Calculated properties

CuBiS2 (P3m1) was studied in DFT (PBEsol), where its density of states within about 0.2 eV of the Fermi level equals 0.543 states/eV per atom.

Within DFT (PBEsol), orthorhombic copper gallium oxide (CuGaO₂) (Cmc2₁, No. 36) (under 2.5 GPa pressure) is found to have a longest distance from O to its first shell of neighbours of 2.078 Å and a change in volume of -1.851 %.